Compound	Symmetry	Functional	Result
TiPt3Al	C2/c	r2SCAN	quadrupole coupling size (Al) 2.42 MHz; highest NQR line (Al) 0.701 MHz
NaCoS2	P-3m1	r2SCAN	quadrupole coupling size (Co) 16.0 MHz; highest NQR line (Co) 3.43 MHz; field gradient Vzz (S) -2.59 ×10²¹ V/m²; field gradient's asymmetry (S) 0.00; quadrupole coupling size (S) 4.35 MHz; highest NQR line (S) 2.17 MHz
Zr3Ti2Si3	P63/mcm	r2SCAN	quadrupole coupling size (Ti) 2.42 MHz; highest NQR line (Ti) 0.518 MHz; field gradient Vzz (Si) 2.99 ×10²¹ V/m²; field gradient's asymmetry (Si) 0.00
Ca2Mg2In2N	I4_1/amd	r2SCAN	quadrupole coupling size (Mg) 12.4 MHz; highest NQR line (Mg) 3.71 MHz; field gradient Vzz (In) -5.66 ×10²¹ V/m²; field gradient's asymmetry (In) 0.01; quadrupole coupling size (In) 106 MHz; highest NQR line (In) 17.6 MHz
Sc4NiRu2Sn	R-3m	r2SCAN	quadrupole coupling size (Ru) 7.21 MHz; highest NQR line (Ru) 2.16 MHz; field gradient Vzz (Sn) -0.09 ×10²¹ V/m²; field gradient's asymmetry (Sn) 0.00
RbNI	P21/c	r²SCAN+rVV10	quadrupole coupling size (N) 5.54 MHz; highest NQR line (N) 4.16 MHz; field gradient Vzz (I) -1.08 ×10²¹ V/m²; field gradient's asymmetry (I) 0.63; quadrupole coupling size (I) 18.0 MHz; highest NQR line (I) 5.07 MHz
PdPtAuAl	P4mm	r2SCAN	quadrupole coupling size (Al) 2.36 MHz; highest NQR line (Al) 0.707 MHz
Th3Ni3Sn4	I-43d	r2SCAN	quadrupole coupling size (Ni) 1.16 MHz; highest NQR line (Ni) 0.579 MHz; field gradient Vzz (Sn) 4.99 ×10²¹ V/m²; field gradient's asymmetry (Sn) 0.00
YPSe3S	P-1	r²SCAN+rVV10	quadrupole coupling size (S) 29.4 MHz; highest NQR line (S) 14.7 MHz
K2BaPb4	C2/c	r2SCAN	quadrupole coupling size (Ba) 16.6 MHz; highest NQR line (Ba) 8.31 MHz
C20H28MnNa2O26	C2/m	r²SCAN+U+rVV10	quadrupole coupling size (Mn) 11.3 MHz; highest NQR line (Mn) 3.20 MHz
NiIrAsO6	P-31c	r²SCAN+U	quadrupole coupling size (As) 20.6 MHz; highest NQR line (As) 10.3 MHz; field gradient Vzz (O) -10.4 ×10²¹ V/m²; field gradient's asymmetry (O) 0.39; quadrupole coupling size (O) 6.43 MHz; highest NQR line (O) 1.87 MHz
MgTi2CrIr2Al2	P-4m2	r2SCAN	quadrupole coupling size (Ti) 14.7 MHz; highest NQR line (Ti) 2.98 MHz; field gradient Vzz (Cr) -2.17 ×10²¹ V/m²; field gradient's asymmetry (Cr) 0.05; quadrupole coupling size (Cr) 7.88 MHz; highest NQR line (Cr) 3.94 MHz
Sc3Ru3Sn2Si	P-62m	r2SCAN	quadrupole coupling size (Ru) 58.9 MHz; highest NQR line (Ru) 17.6 MHz; field gradient Vzz (Sn) 9.66 ×10²¹ V/m²; field gradient's asymmetry (Sn) 0.00; field gradient Vzz (Si) -0.65 ×10²¹ V/m²; field gradient's asymmetry (Si) 0.00
Hf2PdAl	P4/nmm	r2SCAN	quadrupole coupling size (Al) 3.17 MHz; highest NQR line (Al) 0.952 MHz
Tl2WOCl5	I4mm	r²SCAN+U+rVV10	quadrupole coupling size (O) 3.61 MHz; highest NQR line (O) 1.08 MHz
CoMn2O6	C2/m	r²SCAN+U+rVV10	quadrupole coupling size (Mn) 17.2 MHz; highest NQR line (Mn) 5.15 MHz
Be2Am2GeO7	P-42_1m	r2SCAN	quadrupole coupling size (Ge) 9.37 MHz; highest NQR line (Ge) 1.56 MHz
RbBa2TeO6	P2_1/c	r2SCAN	quadrupole coupling size (Ba) 41.4 MHz; highest NQR line (Ba) 21.4 MHz; field gradient Vzz (Te) -5.25 ×10²¹ V/m²; field gradient's asymmetry (Te) 0.76
LiCrAsO	Pmma	r2SCAN	quadrupole coupling size (Cr) 32.7 MHz; highest NQR line (Cr) 16.4 MHz; field gradient Vzz (As) -17.4 ×10²¹ V/m²; field gradient's asymmetry (As) 0.94; quadrupole coupling size (As) 131 MHz; highest NQR line (As) 74.5 MHz
YIn(BO3)2	R-3	r2SCAN	quadrupole coupling size (O) 4.07 MHz; highest NQR line (O) 1.11 MHz
Y8CoAl3	P6_3mc	r2SCAN	quadrupole coupling size (Al) 3.89 MHz; highest NQR line (Al) 1.10 MHz
Ca2Ag5Al4	Fmmm	r2SCAN	quadrupole coupling size (Al) 8.28 MHz; highest NQR line (Al) 2.45 MHz
BiGaHfO5	C2/c	r2SCAN	quadrupole coupling size (Ga) 13.6 MHz; highest NQR line (Ga) 6.83 MHz; field gradient Vzz (Hf) 18.5 ×10²¹ V/m²; field gradient's asymmetry (Hf) 0.47; quadrupole coupling size (Hf) 1505 MHz; highest NQR line (Hf) 315 MHz